Calculations on the In (001)/single-layer GaSe junction with r2SCAN+rVV10 yield an ideal work of separation (unrelaxed) of 0.315 J/m^2, a monolayer–substrate separation of 3.35 angstrom, a WF of the contact of 3.98 eV and a vacuum level with the sheet relative to that without it of 0.0456 eV.

With r2SCAN+rVV10, we obtain for tetragonal WO3 (001) deposited on bixbyite Ho2O3 (100) a work of separation of 1.28 J/m^2, a shortest interfacial contact distance of 1.89 angstrom and a potential step due to the interface dipole of 0.384 eV.

Calculations on tetragonal ZrAl3 (001) deposited on cubic BaSnO3 (100) with r2SCAN+rVV10 (remark: this method failed a lab check: work of separation) yield a work of separation of 3.07 J/m^2.

Calculations on orthorhombic SrZrO3 (010) deposited on antiferroelectric PbZrO3 (001) with r2SCAN+rVV10 yield a work of separation of 2.76 J/m^2, a shortest interfacial contact distance of 2.06 angstrom and a potential step due to the interface dipole of -1.29 eV.